Relaxed structures from a DFT study of W on Zr's site at the I2 stacking fault on (0001) in Zr (P63/mmc)

They can include metastable forms and reference structures, such as a clean host or a free molecule. Learned potentials proposed many of the starting structures, and made any amorphous part.

A guest at one site (WZr119), relaxed in r2SCAN:
120
Lattice="9.7341 -5.62 0 0 11.24 0 -1.6224 -0.9367 25.819" pbc="T T T"
Zr 8.121 -0.962 2.529
Zr 1.561 -0.913 2.506
Zr -0.011 1.809 2.506
Zr 6.494 1.89 2.539
Zr 4.883 4.679 2.539
Zr 8.199 4.734 2.459
Zr 3.226 7.515 2.529
Zr 6.44 -3.726 2.57
Zr 4.847 -0.934 2.55
Zr 3.266 1.886 2.552
Zr 1.615 4.665 2.55
Zr -0.007 7.441 2.57
Zr 4.855 -2.813 5.139
Zr 8.11 -2.806 5.116
Zr -0.017 -0.009 5.117
Zr 3.235 -0.001 5.112
Zr 6.495 -0.002 5.098
Zr 1.617 2.803 5.112
Zr 4.854 2.803 5.134
Zr 8.105 2.829 5.098
Zr -0.01 5.612 5.139
Zr 3.245 5.627 5.098
Zr 6.502 5.605 5.098
Zr 1.625 8.427 5.116
Zr 6.494 -3.761 7.711
Zr 1.63 -0.949 7.707
Zr 4.86 -0.925 7.705
Zr 8.091 -0.948 7.712
Zr -0.008 1.887 7.707
Zr 3.224 1.862 7.717
Zr 6.496 1.862 7.703
Zr 1.629 4.672 7.705
Zr 4.86 4.695 7.703
Zr 8.088 4.67 7.703
Zr -0.011 7.505 7.711
Zr 3.224 7.482 7.712
Zr 4.86 -2.812 10.292
Zr 8.102 -2.814 10.307
Zr -0.008 -0.004 10.283
Zr 3.235 -0.006 10.305
Zr 6.479 -0.005 10.302
Zr 1.612 2.805 10.305
Zr 4.861 2.807 10.291
Zr 8.102 2.805 10.303
Zr -0.006 5.616 10.292
Zr 3.235 5.614 10.302
Zr 6.48 5.614 10.303
Zr 1.613 8.425 10.307
Zr 8.119 -4.686 12.891
Zr 3.252 -1.873 12.895
Zr 6.493 -1.87 12.898
Zr 1.624 0.938 12.894
Zr 4.87 0.943 12.894
Zr 8.119 0.938 12.891
Zr 3.252 3.747 12.894
Zr 6.492 3.749 12.9
Zr 0.004 3.754 12.895
Zr 1.626 6.559 12.898
Zr 4.871 6.563 12.891
Zr 0.001 9.375 12.891
Zr 6.494 -3.749 15.483
Zr 1.626 -0.938 15.484
Zr 4.867 -0.929 15.488
Zr 8.12 -0.93 15.489
Zr 0 1.878 15.484
Zr 3.253 1.879 15.489
Zr 6.494 1.871 15.485
Zr 1.628 4.681 15.488
Zr 4.867 4.689 15.485
Zr 8.119 4.688 15.493
Zr 0 7.499 15.483
Zr 3.254 7.498 15.489
Zr 8.113 -4.673 18.081
Zr 3.247 -1.863 18.082
Zr 6.482 -1.877 18.073
Zr 1.617 0.934 18.068
Zr 4.877 0.934 18.085
Zr 8.11 0.948 18.077
Zr 0.01 3.745 18.082
Zr 6.48 3.742 18.081
Zr 3.247 3.758 18.085
Zr 4.875 6.55 18.077
Zr 1.615 6.553 18.073
Zr 0.009 9.364 18.081
Zr 8.106 -0.943 20.636
Zr 3.237 1.87 20.641
Zr 3.236 7.493 20.636
Zr 6.492 -3.739 20.653
Zr 1.618 -0.934 20.657
Zr 4.877 -0.936 20.673
Zr 0 1.869 20.657
Zr 6.487 1.895 20.672
Zr 1.627 4.693 20.673
Zr 4.884 4.672 20.672
Zr 8.098 4.676 20.655
Zr 0.008 7.492 20.653
Zr 3.226 -1.868 23.228
Zr 6.498 -1.899 23.248
Zr 1.644 0.95 23.225
Zr 8.107 0.886 23.207
Zr 4.874 0.954 23.24
Zr -0.005 3.728 23.228
Zr 3.263 3.745 23.24
Zr 1.604 6.578 23.248
Zr 4.82 6.579 23.207
Zr 8.103 -4.747 23.271
Zr 6.579 3.799 23.319
Zr -0.06 9.392 23.271
Zr 6.505 -3.85 25.797
Zr 3.233 -3.728 25.797
Zr 1.574 -0.922 25.798
Zr 4.869 -0.943 25.797
W -1.455 -0.839 25.801
Zr -0.011 1.825 25.798
Zr 3.263 1.884 25.797
Zr 6.55 1.895 25.797
Zr -1.613 4.665 25.797
Zr 1.617 4.689 25.797
Zr 4.916 4.726 25.797
Zr -0.082 7.559 25.797

A guest at one site (WZr119), relaxed in r2SCAN:
120
Lattice="9.7341 -5.62 0 0 11.24 0 -1.6224 -0.9367 25.819" pbc="T T T"
Zr 4.855 -2.787 0.009
Zr 3.248 0.06 0.024
Zr 1.675 2.783 0.024
Zr 0.013 5.598 0.009
Zr 4.77 2.754 0.086
W 3.071 1.773 2.541
Zr 6.488 -3.741 2.559
Zr 8.119 -0.961 2.556
Zr 1.629 -0.892 2.556
Zr 4.847 -0.827 2.556
Zr 6.453 1.828 2.556
Zr 0.042 1.857 2.556
Zr 1.707 4.612 2.556
Zr 4.809 4.675 2.556
Zr 8.088 4.67 2.556
Zr 0.004 7.49 2.559
Zr 3.227 7.512 2.556
Zr 4.767 2.753 5.013
Zr 4.852 -2.786 5.099
Zr 8.125 -2.82 5.127
Zr -0.031 -0.017 5.123
Zr 6.529 -0.025 5.143
Zr 3.245 0.06 5.075
Zr 1.674 2.78 5.075
Zr 8.086 2.808 5.116
Zr 0.013 5.595 5.099
Zr 6.475 5.599 5.116
Zr 3.242 5.667 5.143
Zr 1.62 8.447 5.127
Zr 6.466 -3.749 7.689
Zr 4.854 -0.954 7.707
Zr 1.611 -0.933 7.704
Zr 8.114 -0.937 7.717
Zr -0.003 1.863 7.704
Zr 3.254 1.879 7.697
Zr 6.457 1.887 7.687
Zr 4.862 4.649 7.687
Zr 1.601 4.681 7.707
Zr 8.117 4.687 7.716
Zr -0.014 7.474 7.689
Zr 3.246 7.496 7.717
Zr 4.86 -2.813 10.302
Zr 8.102 -2.818 10.289
Zr -0.006 -0.003 10.31
Zr 3.236 -0.007 10.292
Zr 6.48 0.002 10.294
Zr 1.612 2.807 10.292
Zr 4.861 2.807 10.293
Zr 8.104 2.801 10.288
Zr -0.007 5.616 10.302
Zr 3.241 5.612 10.294
Zr 6.477 5.618 10.288
Zr 1.61 8.426 10.289
Zr 8.112 -4.68 12.889
Zr 3.245 -1.869 12.889
Zr 6.496 -1.869 12.885
Zr 1.628 0.94 12.889
Zr 4.87 0.938 12.889
Zr 8.115 0.94 12.891
Zr 0.004 3.746 12.889
Zr 3.247 3.749 12.889
Zr 6.494 3.75 12.883
Zr 1.629 6.56 12.885
Zr 4.871 6.558 12.891
Zr 0.003 9.365 12.889
Zr 6.492 -3.739 15.481
Zr 1.625 -0.929 15.481
Zr 4.875 -0.936 15.479
Zr 8.111 -0.937 15.482
Zr 0.008 1.873 15.481
Zr 3.245 1.874 15.484
Zr 6.493 1.881 15.48
Zr 1.626 4.691 15.479
Zr 4.876 4.683 15.48
Zr 8.111 4.683 15.48
Zr 0.008 7.492 15.481
Zr 3.244 7.493 15.482
Zr 8.112 -4.68 18.069
Zr 3.245 -1.869 18.069
Zr 6.486 -1.875 18.078
Zr 1.62 0.936 18.085
Zr 4.871 0.936 18.072
Zr 8.111 0.941 18.073
Zr 0.003 3.745 18.069
Zr 6.486 3.745 18.079
Zr 3.246 3.751 18.072
Zr 1.619 6.555 18.078
Zr 4.871 6.554 18.073
Zr 0.003 9.365 18.069
Zr 4.858 -0.929 20.649
Zr 8.12 -0.932 20.645
Zr 1.625 4.672 20.649
Zr 8.119 4.688 20.639
Zr 3.253 7.498 20.645
Zr 6.486 -3.758 20.654
Zr 1.621 -0.949 20.652
Zr -0.011 1.878 20.652
Zr 3.255 1.88 20.653
Zr 6.487 1.862 20.657
Zr 4.856 4.687 20.657
Zr -0.011 7.497 20.654
Zr 8.113 -4.688 23.235
Zr 3.24 -1.885 23.232
Zr 6.497 -1.873 23.215
Zr 1.633 0.943 23.232
Zr -0.012 3.749 23.232
Zr 6.496 3.75 23.218
Zr 1.626 6.563 23.215
Zr -0.004 9.37 23.235
Zr 4.845 0.949 23.252
Zr 8.104 0.925 23.251
Zr 3.244 3.722 23.252
Zr 4.852 6.556 23.251
Zr 6.503 -3.754 25.802
Zr 4.909 -0.961 25.783
Zr 6.468 1.875 25.814
Zr 1.623 4.732 25.783
Zr 4.858 4.665 25.814
Zr 8.086 4.669 25.802
Zr 0 7.509 25.802

A guest at one site (WZr119), relaxed in r2SCAN:
120
Lattice="9.7341 -5.62 0 0 11.24 0 -1.6224 -0.9367 25.819" pbc="T T T"
Zr 3.238 1.869 2.549
Zr 8.106 4.68 2.546
Zr 6.497 -3.742 2.592
Zr 1.632 -0.937 2.576
Zr 4.861 -0.93 2.582
Zr 8.116 -0.936 2.551
Zr 0.004 1.882 2.576
Zr 6.498 1.874 2.568
Zr 1.625 4.675 2.582
Zr 4.872 4.69 2.568
Zr 0.008 7.498 2.592
Zr 3.247 7.498 2.551
Zr -0.047 -0.027 5.115
Zr 6.53 -0.023 5.123
Zr 8.095 2.815 5.147
Zr 6.485 5.603 5.147
Zr 3.244 5.667 5.123
Zr 4.852 -2.793 5.15
Zr 8.137 -2.8 5.152
Zr 3.236 0.094 5.186
Zr 1.699 2.756 5.186
Zr 4.811 2.778 5.162
Zr 0.007 5.598 5.15
Zr 1.644 8.447 5.152
Zr 6.49 -3.748 7.712
Zr 8.114 -0.939 7.728
Zr 1.634 -0.842 7.706
Zr 4.837 -0.843 7.709
Zr 0.087 1.836 7.706
Zr 6.409 1.86 7.702
W 3.38 1.952 7.696
Zr 1.688 4.611 7.709
Zr 4.815 4.621 7.702
Zr 8.109 4.682 7.727
Zr -0.001 7.495 7.712
Zr 3.243 7.497 7.728
Zr 3.216 0.047 10.236
Zr 1.649 2.762 10.236
Zr 4.82 2.783 10.225
Zr 4.876 -2.778 10.285
Zr 8.127 -2.837 10.282
Zr -0.047 -0.027 10.318
Zr 6.519 -0.032 10.313
Zr 8.076 2.779 10.293
Zr 0.032 5.612 10.285
Zr 6.445 5.605 10.293
Zr 3.232 5.662 10.313
Zr 1.607 8.456 10.282
Zr 8.109 -4.681 12.89
Zr 3.245 -1.854 12.855
Zr 6.498 -1.88 12.901
Zr 1.629 0.941 12.877
Zr 4.873 0.937 12.855
Zr 8.121 0.933 12.891
Zr 0.016 3.738 12.855
Zr 6.482 3.743 12.876
Zr 3.247 3.752 12.855
Zr 1.621 6.568 12.901
Zr 4.869 6.567 12.891
Zr 0 9.363 12.89
Zr 6.494 -3.751 15.487
Zr 1.628 -0.937 15.468
Zr 4.865 -0.926 15.465
Zr 8.133 -0.935 15.473
Zr 0.002 1.879 15.468
Zr 3.258 1.881 15.46
Zr 6.493 1.867 15.467
Zr 1.631 4.677 15.465
Zr 4.863 4.69 15.467
Zr 8.115 4.685 15.474
Zr -0.002 7.5 15.487
Zr 3.256 7.512 15.473
Zr 8.116 -4.682 18.069
Zr 3.247 -1.87 18.062
Zr 6.491 -1.869 18.059
Zr 1.626 0.939 18.057
Zr 4.868 0.939 18.063
Zr 8.112 0.938 18.069
Zr 0.004 3.748 18.062
Zr 3.247 3.746 18.063
Zr 6.491 3.748 18.055
Zr 1.627 6.557 18.059
Zr 4.868 6.557 18.069
Zr 0.003 9.37 18.069
Zr 6.492 -3.739 20.643
Zr 1.626 -0.927 20.64
Zr 4.876 -0.938 20.639
Zr 8.11 -0.939 20.641
Zr 0.01 1.872 20.64
Zr 3.242 1.872 20.638
Zr 6.492 1.881 20.64
Zr 1.626 4.692 20.639
Zr 4.875 4.682 20.64
Zr 8.109 4.682 20.639
Zr 0.008 7.492 20.643
Zr 3.242 7.493 20.641
Zr 8.114 -4.683 23.22
Zr 3.247 -1.873 23.22
Zr 6.493 -1.871 23.231
Zr 1.625 0.938 23.234
Zr 4.868 0.938 23.219
Zr 8.114 0.936 23.223
Zr 0.001 3.749 23.22
Zr 3.247 3.747 23.219
Zr 6.493 3.749 23.229
Zr 1.626 6.559 23.231
Zr 4.868 6.559 23.223
Zr 0.001 9.369 23.22
Zr 6.492 -3.758 25.805
Zr 3.26 -3.738 25.81
Zr 1.626 -0.951 25.805
Zr -1.606 -0.927 25.803
Zr 4.859 -0.93 25.799
Zr -0.01 1.884 25.805
Zr 3.262 1.883 25.805
Zr 6.495 1.862 25.804
Zr -1.607 4.693 25.81
Zr 1.624 4.673 25.799
Zr 4.86 4.694 25.804
Zr -0.008 7.501 25.805

A guest at one site (WZr119), relaxed in r2SCAN:
120
Lattice="9.7341 -5.62 0 0 11.24 0 -1.6224 -0.9367 25.819" pbc="T T T"
Zr 6.501 -3.755 2.562
Zr 1.633 -0.944 2.569
Zr 4.865 -0.923 2.569
Zr 8.098 -0.946 2.569
Zr -0.001 1.886 2.569
Zr 3.229 1.864 2.563
Zr 6.5 1.866 2.567
Zr 1.633 4.675 2.569
Zr 4.866 4.697 2.567
Zr 8.098 4.675 2.57
Zr -0.002 7.508 2.562
Zr 3.23 7.486 2.569
Zr 4.866 -2.813 5.12
Zr -0.003 -0.002 5.146
Zr 4.861 2.807 5.119
Zr -0.003 5.62 5.12
Zr 8.116 -2.816 5.155
Zr 3.234 -0.009 5.157
Zr 6.485 -0.002 5.16
Zr 1.609 2.806 5.157
Zr 8.105 2.816 5.155
Zr 3.241 5.617 5.16
Zr 6.491 5.611 5.155
Zr 1.62 8.437 5.155
Zr 6.44 -3.728 7.711
Zr 4.838 -0.958 7.734
Zr 8.128 -0.95 7.732
Zr 3.277 1.892 7.711
Zr 6.476 1.895 7.731
Zr 1.589 4.669 7.734
Zr 4.879 4.661 7.731
Zr -0.008 7.441 7.711
Zr 3.241 7.514 7.732
Zr 1.532 -0.893 7.792
Zr -0.007 1.773 7.792
Zr 8.187 4.727 7.789
Zr 8.129 -2.861 10.291
Zr 4.864 -2.82 10.323
W -0.017 -0.01 10.31
Zr 3.168 -0.01 10.294
Zr 6.478 -0.004 10.296
Zr 1.576 2.749 10.294
Zr 4.846 2.798 10.322
Zr 8.126 2.854 10.29
Zr -0.01 5.622 10.323
Zr 3.235 5.612 10.296
Zr 6.535 5.61 10.29
Zr 1.587 8.47 10.291
Zr 8.165 -4.701 12.802
Zr 1.598 0.923 12.819
Zr 0.011 9.422 12.802
Zr 3.281 -1.883 12.908
Zr 6.526 -1.872 12.88
Zr 4.86 0.922 12.88
Zr 8.114 0.968 12.878
Zr 3.229 3.748 12.88
Zr 6.475 3.738 12.903
Zr 0.01 3.783 12.908
Zr 4.896 6.543 12.878
Zr 1.642 6.588 12.88
Zr 6.52 -3.753 15.445
Zr 3.233 1.867 15.45
Zr 8.124 4.691 15.449
Zr 0.009 7.523 15.445
Zr 1.627 -0.93 15.452
Zr 4.881 -0.938 15.479
Zr 8.125 -0.923 15.48
Zr 0.008 1.874 15.452
Zr 6.49 1.878 15.477
Zr 1.628 4.696 15.479
Zr 4.871 4.681 15.477
Zr 3.263 7.498 15.48
Zr 8.118 -4.679 18.049
Zr 0.006 9.37 18.049
Zr 3.247 -1.866 18.068
Zr 6.493 -1.874 18.058
Zr 1.625 0.938 18.052
Zr 4.872 0.94 18.058
Zr 8.119 0.944 18.057
Zr 0.008 3.745 18.068
Zr 3.25 3.749 18.058
Zr 6.496 3.751 18.067
Zr 1.623 6.561 18.058
Zr 4.877 6.56 18.057
Zr 6.494 -3.746 20.632
Zr 1.625 -0.934 20.636
Zr 4.872 -0.934 20.64
Zr 8.115 -0.934 20.635
Zr 0.003 1.874 20.636
Zr 3.247 1.875 20.629
Zr 6.493 1.875 20.639
Zr 1.627 4.686 20.64
Zr 4.87 4.685 20.639
Zr 8.117 4.686 20.631
Zr 0.003 7.497 20.632
Zr 3.248 7.495 20.635
Zr 8.113 -4.688 23.219
Zr 3.246 -1.876 23.222
Zr 6.495 -1.871 23.22
Zr 1.628 0.94 23.218
Zr 4.864 0.94 23.22
Zr 8.114 0.932 23.219
Zr -0.002 3.749 23.222
Zr 3.246 3.743 23.22
Zr 6.496 3.751 23.222
Zr 1.627 6.561 23.22
Zr 4.864 6.561 23.219
Zr -0.004 9.37 23.219
Zr 3.246 -3.747 25.809
Zr 6.491 -3.747 25.799
Zr -1.621 -0.936 25.814
Zr 1.623 -0.936 25.799
Zr 4.869 -0.937 25.802
Zr 0.001 1.873 25.799
Zr 3.245 1.873 25.807
Zr 6.49 1.875 25.799
Zr -1.622 4.684 25.809
Zr 1.623 4.685 25.802
Zr 4.869 4.683 25.799
Zr 0.001 7.495 25.799
